## BaLa<sub>2</sub>MgS<sub>5</sub> (I4/mcm, No. 140), uniaxially strained by +2% along [110]
PBEsol results
hole mass (harmonic mean over directions): 0.692 m_e
energy relative to the unstrained cell: 2.469 meV/atom
uniaxial stress, positive in tension: 1.681 GPa

## In<sub>5</sub>P<sub>3</sub>As<sub>2</sub> (C2, No. 5)
r2SCAN results
hole mass (harmonic mean over directions): 0.114 m_e

## Cs<sub>3</sub>AuGe<sub>4</sub> (Pmmn, No. 59), uniaxially strained by -0.5% along [010]
LDA results
hole mass (harmonic mean over directions): 0.445 m_e

## LiZn2ScO4 (Aem2)
r2SCAN results
hole mass (harmonic mean over directions): 2.775 m_e
energy relative to the I-42m order: 13.02 meV/atom

## CuAgSb<sub>2</sub>O<sub>4</sub> (P1, No. 1)
PBEsol results
remark: doubtful: it relaxed to a cell whose proportions differ from the given one's by over 8%
hole mass (harmonic mean over directions): 2.345 m_e

## Ga4TeSeS2, sheet, +0.75% uniaxial strain along a shortest lattice vector
PBEsol results
hole mass (harmonic mean over directions): 0.220 m_e
energy relative to the unstrained cell: 0.311 meV/atom
uniaxial stress, positive in tension: 0.530 N/m

## alpha-N (Pa-3), at 1.5 GPa
r2SCAN+D3(BJ) results
remark: doubtful: the pseudopotential, basis or grid may have caused an error
hole mass (harmonic mean over directions): 6.923 m_e

## Na<sub>4</sub>Ag<sub>2</sub>I<sub>5</sub>Cl (C2/m, No. 12)
PBEsol results
hole mass (harmonic mean over directions): 0.654 m_e

## C<sub>4</sub>H<sub>4</sub>Cl<sub>2</sub>HgN<sub>2</sub>O (P2<sub>1</sub>/c, No. 14)
SCAN+rVV10 results
remark: doubtful
hole mass (harmonic mean over directions): 6.145 m_e

## C<sub>12</sub>H<sub>10</sub>Cl<sub>2</sub>HgN<sub>2</sub>O<sub>4</sub> (P-1, No. 2), under an applied pressure of 0.5 GPa
HSE06+D3 results
remark: doubtful
hole mass (harmonic mean over directions): 1.952 m_e

## BaSe (Pm-3m)
MS-B86bl results
hole mass (harmonic mean over directions): 0.403 m_e

## Mg2LuSbO6 (R3)
BEEF-vdW results
hole mass (harmonic mean over directions): 2.753 m_e
shear modulus (Hill average): 82.05 GPa
Young's modulus (Hill average): 206.5 GPa
elastic constant C11: 263.6 GPa
elastic constant C12: 102.3 GPa